{"formula": "tetragonal Ba5Mg4Ga", "sg": "No. 123", "xc": "GGA-PBEsol", "calculated band-gap energy [eV]": 0.00}
{"formula": "orthorhombic Ir5Rh", "sg": "No. 38", "case": "(110) surface plane, thickness t = 5.8 Å", "xc": "GGA-PBEsol", "calculated band-gap energy [eV]": 0.00}
{"formula": "RuIr8", "case": "(110) slab, ~12 Å slab cut parallel to {100} of the cubic parent structure, with Ni occupying the outermost Ir sites", "xc": "HISS", "calculated band-gap energy [eV]": 0.00}
{"formula": "orthorhombic Sc2Se2Te", "sg": "No. 71", "case": "(100) surface plane, thickness t = 7.8 Å", "xc": "HSE", "calculated band-gap energy [eV]": 1.60}